[r2SCAN+rVV10] Cs₂TlCa₂Cl₇ (space group I4/mmm): mean atoms-in-molecules (AIM) basin volume for Cs = 39.3 Å^3, mean atoms-in-molecules (AIM) basin volume for Tl = 35.1 Å^3, mean atoms-in-molecules (AIM) basin volume for Ca = 12.4 Å^3, mean atoms-in-molecules (AIM) basin volume for Cl = 34.3 Å^3
[r2SCAN+U+rVV10] Tl₆CoCl₈ (space group R3̄m): mean atoms-in-molecules (AIM) basin volume for Tl = 32.1 Å^3, mean atoms-in-molecules (AIM) basin volume for Co = 11.0 Å^3, mean atoms-in-molecules (AIM) basin volume for Cl = 30.4 Å^3
[r2SCAN] CaNiGa₂ (space group Cmcm): mean atoms-in-molecules (AIM) basin volume for Ca = 13.9 Å^3, mean atoms-in-molecules (AIM) basin volume for Ni = 16.9 Å^3, mean atoms-in-molecules (AIM) basin volume for Ga = 20.5 Å^3
[r2SCAN] YHfAg₆ (space group Pmm2): mean atoms-in-molecules (AIM) basin volume for Y = 14.9 Å^3, mean atoms-in-molecules (AIM) basin volume for Hf = 15.0 Å^3, mean atoms-in-molecules (AIM) basin volume for Ag = 20.3 Å^3
[r2SCAN+rVV10] BaSrSb (space group F4̄3m): mean atoms-in-molecules (AIM) basin volume for Ba = 34.5 Å^3, mean atoms-in-molecules (AIM) basin volume for Sr = 26.3 Å^3, mean atoms-in-molecules (AIM) basin volume for Sb = 67.5 Å^3
[r2SCAN] Y₃IrC₄ (space group C2/m): mean atoms-in-molecules (AIM) basin volume for Y = 15.0 Å^3, mean atoms-in-molecules (AIM) basin volume for Ir = 22.7 Å^3, mean atoms-in-molecules (AIM) basin volume for C = 13.9 Å^3
[r2SCAN] Pt7SnSb2 (space group I4/mmm): mean atoms-in-molecules (AIM) basin volume for Pt = 19.2 Å^3, mean atoms-in-molecules (AIM) basin volume for Sn = 13.6 Å^3, mean atoms-in-molecules (AIM) basin volume for Sb = 16.8 Å^3
[r2SCAN] K2La2O(BO3)2 (space group P21/c): mean atoms-in-molecules (AIM) basin volume for K = 18.4 Å^3, mean atoms-in-molecules (AIM) basin volume for La = 18.1 Å^3, mean atoms-in-molecules (AIM) basin volume for B = 1.7 Å^3, mean atoms-in-molecules (AIM) basin volume for O = 15.4 Å^3